[PBE0-D3(BJ) on r²SCAN+rVV10 geometries] hydrogenated amorphous silicon carbonitride (SiCN:H) with 39% H (modelled as Si36N22C28H54), reaction Si-CH3 + H2 → Si-H + CH4 of one molecule with one Si-CH3 bond, at one 1.88 Å bond picked as typical, with the attacked Si bonded to 4 C, and the leaving C to 3 H and 1 Si at angles of 107°, 113° and 115° to the bond (remark: barely checked against measurements; the glass is a bond-switching model; other bonds change too; probably about 0.2 eV too low, to judge by coupled cluster on molecules): transition-state energy relative to the gas-phase molecule and pristine glass = 2.92 eV, ETS − E(lowest state of the molecule beside the bond) = 3.06 eV